First-principles data

With HISS, we obtain for the (100) Au₆La₅Sr surface [Cmmm] (film thickness 7.9 Å) a vacuum work function of 2.8 eV.
Calculations on the (11-20) CdPb₂Te₃ surface [P-3m1] (film thickness 11.1 Å) with N12-SX yield a theoretical minimum direct band gap of 1.314 eV.
With hybrid DFT (HSE06), we obtain for the (100) cobalt digermanide surface [C2/m] (film thickness 3.6 Å) (remark: doubtful) a vacuum work function of 4.0 eV.
Calculations on a Te substitutional on vanadium (Te_V) in calcium metavanadate [C2/m] (doped with 25% tellurium) with DFT (PBEsol) (remark: doubtful) yield a ΔV_atom/V_atom of 1.046 %.
With DFT (r2SCAN), we obtain for the (110) V₅Sb₄ surface [I4/m] (film thickness 20.7 Å) a vacuum work function of 4.4 eV.
Calculations on A15 BiNb₃ with DFT (r2SCAN) yield an average volume per atom of 19 Å³/atom.
Calculations on ZnMgGeSiO₆ [Cc] with MACE-MPA-0+D3(BJ) (machine-learned potential) yield a formation energy from the elements of -2.4 eV/atom.
With MACE-MPA-0 (machine-learned potential), we obtain for a neutral Sc vacancy (14-fold site) in MgSc4RuGa2 [R-3m] (32-atom cell, from the pure elements) a formation energy of 2.5 eV.
With DFT (r2SCAN), we obtain for GaNi₄Sr₂Ge [P2₁/m] an average DOS within approximately ±0.4 eV of the Fermi level of 0.451 states/eV per atom.
Calculations on Ti₂HfMgO₇ [C2] with hybrid DFT (HSE06) yield a theoretical largest energy gap near the Fermi level of 5.617 eV and a theoretical highest occupied to lowest unoccupied eigenvalue gap of 5.617 eV.
With BEEF-vdW, we obtain for the (110) surface of ZrNi2Sn [Fm-3m] (8.8 Å film) an average DOS within approximately ±0.2 eV of the Fermi level of 0.801 states/eV per atom.
With HISS, we obtain for a nanosheet of Pt₃HfS₈ [C2/m] (1 ML) a theoretical minimum direct band gap of 2.534 eV and a direction-averaged hole mass m_h (harmonic mean) of 0.813 m_e.
With vdW-DF3-opt1, we obtain for NbTiCN [I4₁md] an average DOS within approximately ±0.4 eV of the Fermi level of 0.349 states/eV per atom.
Calculations on the (010) surface of YScN2 [C2/m] (9.9 Å film) with DFT (r2SCAN) yield a surface formation energy of 2.4 J/m^2.
Calculations on the (10-10) surface of MnFeSi [P-62m] (10.9 Å film) with DFT (r2SCAN) yield an average DOS within approximately ±0.2 eV of the Fermi level of 0.542 states/eV per atom, a near-E_F spin polarization of -40.56 % and a largest on-site spin moment of 3.694 μ_B.
Calculations on TiLaSb₂ [P4/nmm] with PET-MAD-S 1.6 (machine-learned potential) yield a lowest q = 0 optical phonon frequency ν_opt (minus sign if imaginary) of 61.39 1/cm.
With hybrid DFT (HSE06), we obtain for the (10-10) surface of YAgAl [P-62m] (18.6 Å film) a theoretical band gap of 0.0 eV.
With HSE06+D3(BJ), we obtain for a nanosheet of NbTeI₃ [P2/c] (1 ML) a theoretical minimum direct band gap of 1.498 eV.
With PET-OMat-S (machine-learned potential), we obtain for InPd₃ [Pmmn] a lowest q = 0 optical phonon frequency ν_opt (minus sign if imaginary) of 63.21 1/cm.
Calculations on Cu₁₀RuCo [Cm] with DFT (r2SCAN) yield an incompressibility of 170 GPa.
With DFT (r2SCAN), we obtain for CoFeLaB₂ [I-4m2] a formation energy from the elements of -0.3 eV/atom.
With DFT (PBEsol), we obtain for a neutral Te interstitial in Sn3Ge5SeTe7 [P1] (32-atom cell) a maximum host-atom displacement Δr_max of 1.163 Å.
With PBEsol+DMFT, we obtain for In₄Mo₂Sc [I4/mmm] a highest long-lived on-site d-electron moment in the paramagnetic (PM) phase of 0.206 μ_B, a largest instantaneous d-shell moment m_inst of 1.801 μ_B and a m*/m_band of 1.144.
Calculations on V₄MgO₁₀ [P-1] with hybrid DFT (HSE06) yield a theoretical highest occupied to lowest unoccupied eigenvalue gap of 2.554 eV and a largest on-site spin moment of 0.993 μ_B.